r2SCAN run on wurtzite aluminium nitride, C-for-Al substitution (C_Al), charge state +1 finished: off-center displacement of C = 0.02 Å